When an Au substitutional on Zn in ordered Mg0.75Zn0.25O (C2/m) (1 in 4) is calculated with LDA+U, the total spin magnetic moment of the cell is 1 Bohr magnetons and the maximum spin magnetic moment on a single atom is 0.461 Bohr magnetons.

We ran rev-vdW-DF2 on W3NbS7Se (P3m1) and found that its N(E) within ~0.4 eV of E_F is 0.213 states/eV per atom.

We ran r2SCAN on ordered Zr0.5Ti0.5C (Pmmn) and found that its N(E) within ~0.2 eV of E_F is 0.128 states/eV per atom.

We ran PBE on CdZnSe2 (R3m) and found that its lattice constant a is 4.208 Å, its lattice constant c is 20.79 Å, its crystal density is 5.247 g/cm3, its average nearest-neighbor distance is 2.533 Å and its average distance from Cd to its 4 nearest neighbors is 2.647 Å.